First-principles data

We ran r2SCAN+rVV10 + transition-state theory with a kT/h prefactor on a regular C-C bond near the SiO₂/4H-SiC interface (polar faces, model 4) (1.1 Å into the 4H-SiC from interface 1, the Si face, (0001), of 4H-SiC against SiO2, total charge 0, reaction: C-C + H2 → C-H + H-C) (remark: one path at one site in one model; not checked against measurements) and found that its log10 of the ZPE-corrected forward rate constant in s⁻¹ at 125 °C is -32.2, its log10 of the ZPE-corrected forward rate constant in s⁻¹ at 400 °C is -13.5, its log10 of the ZPE-corrected reverse rate constant in s⁻¹ at 125 °C is -26.3 and its log10 of the ZPE-corrected reverse rate constant in s⁻¹ at 400 °C is -10.0.

We ran HSE06 + transition-state theory with a kT/h prefactor on an interfacial Si dangling bond (O₂Si back-bonds) at the Si(111)/SiO₂ interface (1.4 Å into the amorphous SiO2 from interface 1, total charge 0, reaction: Si• + H2 → Si-H + H) (remark: one path at one site in one model; the released atom ends up bonded, not free; an end point may not be fully relaxed; more than one step, with one saddle converged; this method missed its lab check) and found that its log10 of the ZPE-corrected forward rate constant in s⁻¹ at 125 °C is 7.1 and its log10 of the ZPE-corrected forward rate constant in s⁻¹ at 400 °C is 9.7.